DFT results

gaseous WH2(CH3C(O)O)Cp | r2SCAN-D4//ωB97X-D3(BJ) | relative energy of the triplet state (singlet taken as zero) 19.4 kJ mol⁻¹
gaseous Rh(SiHCl2)Cl2 | PW6B95-D3(BJ)//ωB97X-D3(BJ) (remark: a ground state's spin is unsure) | relative energy of the triplet state (singlet taken as zero) -2.2 kJ mol⁻¹